polar dissociation of an isolated GaCl(PH3) molecule to GaCl⁻ and PH3⁺ by electron impact | ωB97M-V//ωB97X-D3(BJ) (remark: not checked against measurements) | minimum energy thermochemically required for the reaction at 0 K: 9.80 eV
gas-phase ion-pair formation e⁻ + iBu → iPr⁺ + CH2⁻ + e⁻, parent molecule: isobutyl radical | CCSD(T)//ωB97X-D3(BJ) (remark: not checked against measurements) | minimum energy thermochemically required for the reaction at 0 K: 10.87 eV
gas-phase reaction e + Co(O2CH)2 → Co(O2CH) + O2CH⁺ + 2e with rearrangement of the cation | PBE0-D3(BJ)//ωB97X-D3(BJ) (remark: not checked against measurements) | minimum energy thermochemically required for the reaction at 0 K: 12.38 eV
gas-phase ion-pair formation e⁻ + Fe(dmbd)(CO)2 → Fe(dmbd)(CO)⁻ + CO⁺ + e⁻, dmbd: 2,3-dimethylbutadiene | ωB97M-V//ωB97X-D3(BJ) (remark: not checked against measurements; a ground state's spin is unsure) | minimum energy thermochemically required for the reaction at 0 K: 14.56 eV
gas-phase dissociative ionization e⁻ + GeMe(NH2)3 → Ge(NH2)3 + CH3⁺ + 2 e⁻ | CCSD(T)//ωB97X-D3(BJ) (remark: not checked against measurements) | minimum energy thermochemically required for the reaction at 0 K: 13.21 eV
gas-phase dissociative electron attachment e⁻ + BH2(NMe2) → BH(NMe2) + H⁻ | CCSD(T)//ωB97X-D3(BJ) (remark: not checked against measurements) | minimum energy thermochemically required for the reaction at 0 K: 3.81 eV
gas-phase dissociative electron attachment e⁻ + MoCpMe(CO)3 → MoMe(CO)3⁻ + Cp | PBE0-D3(BJ)//ωB97X-D3(BJ) (remark: not checked against measurements) | minimum energy thermochemically required for the reaction at 0 K: 1.25 eV
electron-induced dipolar dissociation of gaseous GeH(NH2)2 into GeH(NH2)⁺ and NH2⁻ | CCSD(T)//ωB97X-D3(BJ) (remark: not checked against measurements) | minimum energy thermochemically required for the reaction at 0 K: 9.85 eV
reaction SeS(g) + e⁻ → Se⁺(g) + S⁻(g) + e⁻ | B2GP-PLYP-D3(BJ)//ωB97X-D3(BJ) (remark: not checked against measurements) | minimum energy thermochemically required for the reaction at 0 K: 11.39 eV
the gas-phase ion-pair formation e⁻ + tBuBr → tBu⁺ + Br⁻ + e⁻, parent molecule: tert-butyl bromide | ωB97M-V//ωB97X-D3(BJ) (remark: not checked against measurements) | minimum energy thermochemically required for the reaction at 0 K: 6.28 eV
the gas-phase dissociative ionization e⁻ + SiH3CH2SiH2Me → CH3SiH2CH2SiH2 + H⁺ + 2 e⁻, parent molecule: 1,3-disilabutane | B2GP-PLYP-D3(BJ)//ωB97X-D3(BJ) (remark: not checked against measurements) | minimum energy thermochemically required for the reaction at 0 K: 17.38 eV
gas-phase EI fragmentation pathway SiH3(NiPr2) + e⁻ → SiH2(NiPr2) + H⁺ + 2e⁻ | r²SCAN-D4//ωB97X-D3(BJ) (remark: not checked against measurements) | minimum energy thermochemically required for the reaction at 0 K: 17.16 eV